Calculated properties

Q: What does r²SCAN give for rocksalt InP (Fm-3m, cubic)?
A: The electrical resistivity at 300 K is 47 μΩ-cm.